Computed values

With HSE06, we obtain for WHg3N4 (I-42m, #121) (uniaxial [001] strain of +1%) a computed minimum direct band gap of 1.525 eV.
With HSE06, we obtain for MgGeAl2In2O8 (Cm, #8) a computed minimum direct band gap of 3.843 eV.
With HSE06, we obtain for Cu2Sr2O5 (Pbam, #55) (uniaxial [100] strain of +1.2%) (remark: doubtful) a computed minimum direct band gap of 0.779 eV.
With r²SCAN+D3(BJ), we obtain for C6H4F8N2O6 (P-1) (+1.6% biaxial strain in the (100) plane, other dimensions held) a computed minimum direct band gap of 4.905 eV.
With LDA, we obtain for LiVSe2 (R3m) (-0.75% biaxial strain in the (0001) plane) a computed minimum direct band gap of 0.885 eV.
Calculations on W3MoO12 (I4mm) (-1% biaxial strain in the (110) plane) with GW (G0W0 from r²SCAN) yield a computed minimum direct band gap of 1.130 eV.
With LDA, we obtain for C4H5N3O5 (P-1) a computed minimum direct band gap of 2.652 eV.
Calculations on Cd2Pb4O4BrCl3 (P1, #1) ((010) plane strained biaxially by -1.5%) with vdW-DF3-opt2 yield a computed minimum direct band gap of 2.539 eV.